Simulation summary

r²SCAN ΔSCF run on magnesium oxide, Sc_Mg-H_i complex, charge 0, atom: Sc with 1 H at 1.72 Å and 6 O at 2.17 to 2.19 Å, part of the defect (remark: such values missed their lab check, which had only other elements) finished: Sc 2p core-level binding energy shift relative to substitutional Sc on the Mg site in charge state +1 = -1.52 eV, initial-state Sc 2p binding-energy shift with respect to the Sc_Mg defect with charge +1 = -1.11 eV, final-state contribution to the Sc 2p core-level shift relative to Sc on the Mg site in charge state +1 = -0.41 eV
HSE06 ΔSCF on r²SCAN geometries run on gallium nitride, Sc_Ga-H_i complex, charge -1, atom: Sc with 1 H at 1.86 Å and 4 N at 2.08 to 2.14 Å, part of the defect (remark: such values missed their lab check, which had only other elements) finished: Sc 2p core-level binding energy shift relative to substitutional Sc on the Ga site in charge state 0 = -0.80 eV
HSE06 ΔSCF on r²SCAN geometries run on 4H-silicon carbide in P6_3mc, Be_Si-Sc_Si complex, 4H polytype, charge -1, on the Si site with 4 C at 1.88 to 1.89 Å, atom: Sc with 5 C at 2.10 to 2.91 Å, part of the defect (remark: such values missed their lab check, which had only other elements; HSE06 may give another structure) finished: Sc 2p core-level binding energy shift relative to substitutional Sc on the Si site in charge state -1 = 0.80 eV
r²SCAN ΔSCF run on monoclinic hafnium oxide, Mg_Hf-Sc_Hf complex, charge -1, atom: Sc with 6 O at 2.07 to 2.25 Å, part of the defect (remark: such values missed their lab check, which had only other elements) finished: Sc 2p core-level binding energy shift relative to substitutional Sc on the Hf site in charge state -1 = 0.07 eV, initial-state Sc 2p binding-energy shift with respect to the Sc_Hf defect with charge -1 = 0.09 eV, final-state contribution to the Sc 2p core-level shift relative to Sc on the Hf site in charge state -1 = -0.02 eV